Relaxed structures from a DFT study of these cases:
- bulk tetragonal (P4mm) PbTiO3; stress-free
- bulk fcc Ir; stress-free
- a shorted capacitor of tetragonal (P4mm) PbTiO3 (001) between Ir(001) electrodes; 16 cation planes thick, ending in TiO2 below and PbO above, fcc Ir strained to fit the film, abrupt single-domain model

They can include metastable forms, forms that only their symmetry keeps from distorting, and reference structures, such as a clean host or a free molecule. Many lattices were held, and may come from another functional. Learned potentials proposed many of the starting structures, and made any amorphous part.

A periodic stack of film and electrode (10 Ir, 24 O, 8 Pb and 8 Ti atoms), relaxed in r2SCAN+rVV10 with its third lattice vector free:
50
Lattice="3.8785 0 0 0 3.8785 0 0 -1.9393 44.3692" pbc="T T T"
O 1.939 0 1.57
O 0 1.939 1.57
Ti 1.939 1.939 1.932
O 1.939 1.939 3.692
Pb 0 0 4.202
O 1.939 0 5.782
O 0 1.939 5.782
Ti 1.939 1.939 6.143
O 1.939 1.939 7.902
Pb 0 0 8.416
O 1.939 0 9.997
O 0 1.939 9.997
Ti 1.939 1.939 10.36
O 1.939 1.939 12.119
Pb 0 0 12.63
O 1.939 0 14.21
O 0 1.939 14.21
Ti 1.939 1.939 14.571
O 1.939 1.939 16.33
Pb 0 0 16.842
O 1.939 0 18.423
O 0 1.939 18.423
Ti 1.939 1.939 18.785
O 1.939 1.939 20.544
Pb 0 0 21.054
O 1.939 0 22.633
O 0 1.939 22.634
Ti 1.939 1.939 22.995
O 1.939 1.939 24.753
Pb 0 0 25.268
O 1.939 0 26.847
O 0 1.939 26.847
Ti 1.939 1.939 27.212
O 1.939 1.939 28.987
Pb 0 0 29.524
Ir 0 0 32.234
Ir 1.939 1.939 32.195
Ir 1.939 0 34.019
Ir 0 1.939 34.017
Ir 0 0 35.979
Ir 1.939 1.939 35.958
Ir 1.939 0 37.875
Ir 0 1.939 37.91
Ir 0 0 39.74
Ir 1.939 1.939 39.739
O 0 0 41.766
O 1.939 1.939 41.767
Ti 1.939 0 42.082
O 1.939 0 43.85
Pb 0 1.939 44.358

A periodic stack of film and electrode (10 Ir, 24 O, 8 Pb and 8 Ti atoms), relaxed in r2SCAN+rVV10 with its third lattice vector free:
50
Lattice="3.8785 0 0 0 3.8785 0 0 -1.9393 42.3995" pbc="T T T"
Pb 0 0 0.065
O 1.939 0 1.701
O 0 1.939 1.696
Ti 1.939 1.939 1.93
O 1.939 1.939 3.739
Pb 0 0 4.07
O 1.939 0 5.756
O 0 1.939 5.757
Ti 1.939 1.939 6.014
O 1.939 1.939 7.824
Pb 0 0 8.15
O 1.939 0 9.838
O 0 1.939 9.839
Ti 1.939 1.939 10.096
O 1.939 1.939 11.907
Pb 0 0 12.233
O 1.939 0 13.923
O 0 1.939 13.922
Ti 1.939 1.939 14.18
O 1.939 1.939 15.992
Pb 0 0 16.318
O 1.939 0 18.006
O 0 1.939 18.006
Ti 1.939 1.939 18.263
O 1.939 1.939 20.075
Pb 0 0 20.398
O 1.939 0 22.083
O 0 1.939 22.083
Ti 1.939 1.939 22.332
O 1.939 1.939 24.154
Pb 0 0 24.452
O 1.939 0 26.152
O 0 1.939 26.152
Ti 1.939 1.939 26.375
O 1.939 1.939 28.22
Pb 0 0 28.444
O 1.939 0 30.141
O 0 1.939 30.151
Ti 1.939 1.939 30.366
Ir 1.939 0 32.282
Ir 0 1.939 32.282
Ir 0 0 34.162
Ir 1.939 1.939 34.213
Ir 1.939 0 36.096
Ir 0 1.939 36.073
Ir 0 0 38.032
Ir 1.939 1.939 38.018
Ir 0 1.939 39.771
Ir 1.939 0 39.998
O 1.939 0 42.015
